Calculations on a (111)-oriented alpha-CaF2 surface (15.7 Å film) with r2SCAN+D4 yield a γ_surf of 0.55 J m-2. Experiment gives it a surface energy of 0.45 J/m² (fluorite, single crystal, (111) face, cleavage).